DFT results

crystal & case & theory & C-F distance at the transition state (a bond that the reaction forms) [Å] & C-H distance at the transition state (a bond that the reaction forms) [Å] & fluorine–hydrogen separation in the transition state for the bond that breaks [Å] & TS bond distance of the C–C bond cleaved in the reaction [Å] & TS imag. freq. (lower limit) [1/cm] \\
\hline
diamond(100)-(2×1), with one F on each dimer atom & etch step (*C)2(*CF)CF + HF(g) → (*C)2CF2 + *CHF (HF breaking the C-C dimer bond), 1.01 nm² cell & r2SCAN+rVV10 & 1.92 & 1.15 & 1.52 & 2.35 & 355 \\